Computed values

rhombohedral Zr3Sc4KN8 [R-3m, #166] by r²SCAN => E_form -1.92 eV atom⁻¹
monoclinic In2Au15Cu2Nb [Pm, #6] by HSE => E_form -0.07 eV atom⁻¹
orthorhombic BeGeAs2 [Pca21, #29] by r²SCAN => E_form -0.24 eV atom⁻¹
monoclinic AlCdMgSi2N5 [P21, #4] by HSE => E_form -1.02 eV atom⁻¹
monoclinic In16HgGe7S32 [C2/m, #12] by r2SCANh => E_form -0.56 eV atom⁻¹
monoclinic Sc4Te4Se [C2/m, #12] by r2SCAN+rVV10 => E_form -1.51 eV atom⁻¹
ThAs2 [Pnma] by r²SCAN => E_form -1.22 eV atom⁻¹
cubic ZnPtBa [P213, #198] by r²SCAN => E_form -0.72 eV atom⁻¹
Tl2CdO2 [P63mc] by r²SCAN => E_form -0.89 eV atom⁻¹
triclinic Sn15CsTe15F [P1, #1] by r2SCAN+rVV10 => E_form -0.42 eV atom⁻¹
monoclinic AlNdBa2O5 [P21, #4] by r2SCAN+rVV10 => E_form -3.32 eV atom⁻¹
hexagonal ordered Sr0.25Ca0.75Se [P63mc, #186] by r2SCAN+rVV10 => E_form -2.32 eV atom⁻¹
hexagonal Ti9Si2C8 [P63/mmc, #194] by r²SCAN => E_form -0.89 eV atom⁻¹
orthorhombic Ta16CrZn7O48 [Cmmm, #65] by r2SCANh => E_form -2.82 eV atom⁻¹
cubic Be4NiCo3 [Im-3m, #229] by r²SCAN => E_form -0.26 eV atom⁻¹
orthorhombic TiTlLi2CsO4 [Pbam, #55] by r2SCAN+rVV10 => E_form -2.23 eV atom⁻¹
CsLi2Bi [P63/mmc] by r2SCAN+rVV10 => E_form -0.61 eV atom⁻¹
pyrochlore Pt2Lu2O7 by r²SCAN => E_form -2.23 eV atom⁻¹
tetragonal Be8Cu4Pt4H [P4mm, #99], without spin polarization by r²SCAN => E_form -0.38 eV atom⁻¹
tetragonal Pt3Mo [I4/mmm, #139] by r²SCAN => E_form -0.28 eV atom⁻¹
tetragonal AgCuNb [P4/nmm, #129] by r²SCAN => E_form 0.07 eV atom⁻¹
tetragonal GaNi3Mn2 [I4/mmm, #139] by r²SCAN => E_form -0.34 eV atom⁻¹
rhombohedral Bi14Zr21CsN14 [R-3, #148] by r²SCAN => E_form -1.19 eV atom⁻¹
monoclinic ordered W0.6Mo0.4O3 [Cc, #9] by r2SCAN+rVV10 => E_form -2.22 eV atom⁻¹